Simulation summary

Ca1 O5 Sn2 (Cmcm) by DFT (r2SCAN) → Ca phonon band center 265 cm^-1, Sn phonon band center 203 cm^-1, O phonon band center 433 cm^-1
Ba10 O24 P6 S1 (P-3) by DFT (r2SCAN) → Ba phonon band center 100 cm^-1, P phonon band center 629 cm^-1, O phonon band center 463 cm^-1, S phonon band center 193 cm^-1
In1 S1 Se1 Y1 (P-6m2) by r2SCAN+rVV10 → Y phonon band center 146 cm^-1, In phonon band center 48 cm^-1, Se phonon band center 129 cm^-1, S phonon band center 202 cm^-1
Mo1 O8 Rb1 S2 (P-3) by r2SCAN+U → Rb phonon band center 71 cm^-1, Mo phonon band center 221 cm^-1, S phonon band center 689 cm^-1, O phonon band center 511 cm^-1
C12H12Ag2CoN8 (P-421c) by r2SCAN+rVV10 → Ag phonon band center 117 cm^-1, Co phonon band center 236 cm^-1, C phonon band center 854 cm^-1, N phonon band center 731 cm^-1, H phonon band center 1638 cm^-1
Ca1 O6 Pd1 Pt2 (Cmmm) by DFT (r2SCAN) → Ca phonon band center 230 cm^-1, Pd phonon band center 207 cm^-1, Pt phonon band center 198 cm^-1, O phonon band center 510 cm^-1
Co2 N1 (Pnnm) by DFT (r2SCAN) → Co phonon band center 197 cm^-1, N phonon band center 492 cm^-1
Ni2 O6 Sr3 (R-3c) by r2SCAN+U → Sr phonon band center 154 cm^-1, Ni phonon band center 268 cm^-1, O phonon band center 403 cm^-1
BeSnN2 (I-42d) by DFT (r2SCAN) → Be phonon band center 560 cm^-1, Sn phonon band center 195 cm^-1, N phonon band center 561 cm^-1
Ag1 Al1 Se1 Te1 (I2_12_12_1) by r2SCAN+rVV10 → Ag phonon band center 74 cm^-1, Al phonon band center 296 cm^-1, Te phonon band center 113 cm^-1, Se phonon band center 145 cm^-1
L12 Ni3Cu by DFT (r2SCAN) → Ni phonon band center 204 cm^-1, Cu phonon band center 204 cm^-1
Al(SeO4)F (C2/c) by DFT (r2SCAN) → Al phonon band center 415 cm^-1, Se phonon band center 359 cm^-1, O phonon band center 490 cm^-1, F phonon band center 363 cm^-1